First-principles data

1. In(101)/La2SiO5(100) stack: r2SCAN+rVV10 (remark: this method failed a lab check: a work of adhesion's change between two substrates) interfacial work of separation 0.860 J m-2, adhesion work (no more than twice the surface energy of the metal) 0.859 J m-2
2. orthorhombic GeS(001)/orthorhombic MgSiN2(010): r2SCAN+rVV10 interfacial work of separation 0.527 J m-2, shortest distance across the interface 2.02 Å, interface dipole 0.247 eV